Al(111) (clean surface), surface Al atom (bonded to 8 Al, and to F of the adsorbate; level with the adsorbate-free surface's top heavy atom) beside the adsorbed product of the step WF5* → WF4* + F* (earlier: WF6 dissociates at its bond to F), surface concentration Γ = 0.91 nm⁻² by r²SCAN ΔSCF on r²SCAN+rVV10 geometries (remark: its lab check passed, but had no case like this; not fully relaxed in its magnetic state; may be in another magnetic state; the product may have lower forms) → Al 2p3/2 BE (vs. E_F, one-point calibration to experiment) 73.31 eV, Al 2p3/2 core-level shift with respect to the substrate line 0.66 eV, Al 2p3/2 initial-state shift vs. the substrate line 0.70 eV, final-state (screening) contribution to the Al 2p3/2 binding energy shift from the substrate line -0.04 eV
chlorinated alpha-Al2O3 (0001) with 5.1 terminal Cl per nm² plus 5.1 bridging OH per nm², surface Al atom (bonded to 3 O and Cl, and to O of the adsorbate; 1.9 Å below the adsorbate-free surface's top heavy atom; one of 2 alike) beside the adsorbed product of the step O-H* + Ti(OiPr)4 → O-Ti(OiPr)3* + iPrOH, surface concentration Γ = 0.73 nm⁻² by PBEsol ΔSCF on r²SCAN+rVV10 geometries (remark: its lab check passed, but had no case like this; its calibration, in a metal, may not carry over; the product may have lower forms) → Al 2p3/2 core-level binding energy (CLBE, from the surface's pre-adsorption vacuum level, aligned to one measured peak) 81.22 eV